Simulation summary

[r²SCAN] rhombohedral IrLiS₂ (space group No. 166): formation energy = -0.84 eV per atom
[PET-MAD-S 1.6 (machine-learned potential)] tetragonal AlBa₂ (space group No. 139): bulk modulus = 11 GPa
[DFT-LDA] monoclinic MoNb₃W₄ (space group No. 8): volume = 16.0 Å³ per atom
[r²SCAN] MnAlSi (space group P4/nmm): density of states within about 0.4 eV of the Fermi level = 0.309 states/eV per atom, spin polarisation near the Fermi level = 19.45 %, highest zone-centre vibration of the computed cell = 420.1 cm⁻¹, largest spin moment on one atom = 2.272 μB